compound; space group; case; functional; remark; result
Ti6N7; P3; no spin; r²SCAN; -; V/N 10 Å^3/atom
HgCdP4; Pc; -; HSE06; -; calculated band-gap energy 1.0 eV
TlCl; Pm-3m; (211) surface; band alignment in G0W0 (on r2SCAN's bands); "about 0.9 eV less on a face of like energy; the crystal distorts in a learned potential"; "IP (G0W0, most stable surface) 6.94 eV; G0W0 electron affinity of the most stable surface 3.29 eV"
Ag2Sc2SF6; Fd-3m; -; r²SCAN; -; ΔE_f -3.1 eV/atom
perovskite Ti3AlN; -; -; r²SCAN; -; "ρ_calc 4.41 g/cc; energy above the convex hull of competing phases 54 meV/atom; cohesive energy (E_coh) 5.52 eV/atom; total density of states (TDOS) at E_F 0.78 per eV per atom"
ZrSe2 (zirconium(IV) selenide); P63/mmc; (0001) slab; r²SCAN; -; surface energy σ 0.6 J m-2
CaSnSe2; Imma; -; HSE06; -; "calculated minimum direct energy gap 0.70 eV; calculated band gap with SOC 0.59 eV"
PtInPb; F-43m; -; r²SCAN; -; "ρ_calc 12.08 g/cc; energy above the convex hull of competing phases 24 meV/atom; cohesive energy (E_coh) 4.04 eV/atom; total density of states (TDOS) at E_F 0.34 per eV per atom"
Ge2OS; R-3; -; HSE06; -; calculated band-gap energy 1.0 eV
Magnéli phase V8O15; -; -; r²SCAN; -; magnetization M 0.4 Bohr magnetons per atom
Ca6La6Ga18GeO6S35; P1; -; HSE06; -; calculated band-gap energy 1.9 eV
Ba2CaSeO6; Fm-3m; -; HSE06; -; calculated band-gap energy 4.5 eV